amorphous indium germanium oxide (In:Ge = 5:1 in atomic ratio) with interstitial hydrogen, 155-atom supercell, sample 3, E_F at the CBM, referenced to ½H2; HSE06 (relaxed in HSE06) (remark: a learned potential made the glass; the activation energy is too high, to judge by measurements on In-Ga-Zn oxides); E_f + E_m (lowest formation energy, long-range migration barrier), q = +1 0.07 eV
Ru(0001), with a full layer of H in fcc hollows, O atom (in C8H21HfO4; bonded to H, C and Hf) of reacted Hf(OEt)4 (turned into C8H21HfO4 (with H from the slab, on Ru)), coverage 0.63 per nm²; PBEsol ΔSCF on r²SCAN+rVV10 geometries (remark: not checked against measurements; other products may be lower); core-level O 1s binding-energy shift (relative to O bonded to C and Hf in gaseous Hf(OEt)4, a mean over 4 such atoms, after adding the adsorbate-free surface's work function) 1.50 eV
bare, unpassivated (001) surface of the monoclinic polymorph of HfO2, surface Hf atom (bonded to 6 O; 0.9 Å below the adsorbate-free surface's top heavy atom) beside reacted SiH3(NiPr2) (split into C6H16NSi (on Hf and O) and H (on Hf)), coverage 0.95 × 10¹⁴ cm⁻²; r²SCAN+rVV10 (remark: the surface is metastable, as it has a lower form; other products may be lower); shortest Hf-O bond distance 2.04 Å; largest bond length d(Hf–O) 2.27 Å
a-InGaZnO (In:Ga:Zn = 2:1:2), In atom (neighbours O at 2.08, 2.13, 2.16, 2.17 and 2.19 Å; nearest metal Ga at 3.07 Å; 2.22 Å from the defect) at an O vacancy with one H 3.3 Å away (charge 0; as H on metal; the missing O was bonded to 1 In, 1 Ga and 1 Zn; the metals nearest to the vacant site are In at 1.7 Å, Zn at 2.1 Å, In at 2.2 Å, Ga at 3.4 Å and In at 3.5 Å); LAK on r²SCAN geometries (remark: not checked against measurements; a learned potential made the glass; the isotropic part lacks core polarization; this form is never the stable one in HSE06); isotropic ¹¹⁵In HFCC 252 MHz; A_min(¹¹⁵In) (hyperfine principal value of smallest magnitude) 226 MHz; ¹¹⁵In hyperfine coupling tensor principal component (intermediate in magnitude) 228 MHz; principal value of A(¹¹⁵In) with the largest magnitude 302 MHz
a-GaZnO (Ga:Zn = 2:1), Zn atom (bonded to 4 O; 3.50 Å from the defect) at an O vacancy holding one H (charge -1; as H on metal; the missing O was bonded to 2 Ga and 2 Zn; nearest metals Ga at 1.6 Å, Ga at 2.1 Å, Zn at 2.4 Å, Zn at 3.3 Å and Zn at 3.4 Å); LAK on r²SCAN geometries (remark: such values missed their lab check; a learned potential made the glass; metals trap two of the electrons; includes a lasting rearrangement of the glass; the sign means little, as η is near 1); ⁶⁷Zn C_Q 14.3 MHz
F transfer to the surface (MoF6* → MoF5* + F*) on the Si-terminated Mo3Si(110) slab with a preadsorbed H layer of 14.8 atoms nm⁻², supercell area of 1.35 nm²; harmonic transition-state theory on RPBE//rev-vdW-DF2 (remark: any barrier to entering the layer is left out; may be too fast, as any rise to the separated fragments isn't counted); log₁₀ of the reaction probability per gas-surface collision at 300 °C, without blocking by the layer 0.0
H2(ads) → 2 H(ads) on Al/Ni-terminated NiAl(110), H precoverage 14.9 nm⁻², supercell area of 0.94 nm²; harmonic transition-state theory on RPBE//rev-vdW-DF2 (remark: the layer rearranges into a higher form than its reference, and a lower one may exist; DFT didn't follow the whole path); log10 of the reverse rate coefficient in s⁻¹ per surface site at 300 °C, for unit coverages of the reacting species 9.5
amorphous Ga-Zn oxide (Ga:Zn = 1:1), O atom (bonded to 2 Ga and 1 Zn; 3.86 Å from the defect) at interstitial H (charge +1; as a hydroxyl; nearest metals Zn at 2.3 Å, Zn at 2.4 Å, Zn at 2.4 Å, Zn at 2.6 Å and Ga at 3.6 Å); LAK on r²SCAN geometries (remark: such values missed their lab check; a learned potential made the glass); oxygen-17 quadrupolar coupling C_Q 5.34 MHz
wurtzite aluminium nitride (P63mc, hexagonal), (Zr_Al + N_i) complex, minimum-energy configuration at every charge state; r2SCAN meta-GGA (remark: not checked against measurements); ε(+/0) − E_v 1.33 eV; linear pressure coefficient of ε(+1/0) − E_VBM -6 meV/GPa; ∂(E_CBM − ε(+1/0))/∂P 48 meV/GPa
bixbyite diindium trioxide, Tc_In, charge +3, spin 1/2, on the In site with 6 O at a mean 2.19 Å, about C2 symmetry, nucleus: In with 6 O at 2.10 to 2.39 Å, 3.92 Å from the atom with the most spin, mean of 2 alike; DD-PBE0 on HSE06 geometries (remark: the sign means little, as η is near 1); indium-115 quadrupole coupling constant eQV_zz/h -179 MHz
the reaction CH3CH2OH* → CH3CH2O* + H* on Rh(111) precovered with 1.9 (EtCp) per nm², 1.57 nm² cell; harmonic transition-state theory on r²SCAN+rVV10//rev-vdW-DF2 (remark: the same calculation in rev-vdW-DF2 missed its lab check on clean surfaces' barriers; the slab's lower magnetic state isn't used); base-10 logarithm of the forward reaction rate constant in s⁻¹ at 200 °C 8.0; base-10 logarithm of the forward reaction rate constant in s⁻¹ at 300 °C 8.7; base-10 logarithm of the forward reaction rate constant in s⁻¹ at 400 °C 9.2; log10 of the reverse rate coefficient in s⁻¹ per surface site at 300 °C, for unit coverages of the reacting species 6.2
an Al vacancy near the interface of SiO2 on the polar faces of Al0.25Ga0.75N, 0.6 Å into the Al0.25Ga0.75N from interface 1, the metal face, (0001), of Al0.25Ga0.75N against SiO2, at a site bonded to 3 N + 1 O; r2SCAN meta-GGA (remark: one site in one model; the defect moves or rebonds away from this site; includes a wider rearrangement of the stack; not converged with the cell's size; the same calculation in HSE06 missed its lab check); (+3/+2) charge transition level above the VBM of Al0.25Ga0.75N 0.51 eV